According to ωB97X-D3(BJ), the gas-phase adduct of Sn(CH3O)3Cl with CH3OH preceding protonolysis to Sn(CH3O)4 and HCl (spin multiplicity 1) has a Sn–Cl distance (bond broken in the reaction) of 2.32 Å, a Mayer bond order of the Sn–Cl bond broken in the reaction of 0.94, a H–O distance (bond broken in the reaction) of 0.97 Å, a Mayer bond order of the H–O bond broken in the reaction of 0.95, a distance between the Sn and O atoms that become bonded in the reaction of 2.32 Å and a MBO of the Sn–O bond that forms in the reaction of 0.33.
At the ωB97X-D3(BJ) level, the transition state of the gas-phase protolysis SnH3Cl + H2 → SnH4 + HCl (singlet path) shows a distance between the Sn and Cl atoms of the bond being broken of 2.79 Å, a MBO(Sn–Cl) for the breaking bond of 0.44, a length of the breaking H–H bond of 0.93 Å, a Mayer BO (H-H, breaking) of 0.47, a d(Sn–H) of the forming bond of 1.96 Å and a MBO of the forming Sn–H bond of 0.40.
According to ωB97X-D3(BJ), the gas-phase adduct of SnCl2 with CH3CH2OH preceding protonolysis to Sn(CH3CH2O)Cl and HCl (spin multiplicity 1) has a Sn–Cl distance (bond broken in the reaction) of 2.41 Å, a Mayer bond order of the Sn–Cl bond broken in the reaction of 0.86, a H–O distance (bond broken in the reaction) of 0.97 Å, a Mayer bond order of the H–O bond broken in the reaction of 0.92, a distance between the Sn and O atoms that become bonded in the reaction of 2.34 Å and a MBO of the Sn–O bond that forms in the reaction of 0.30.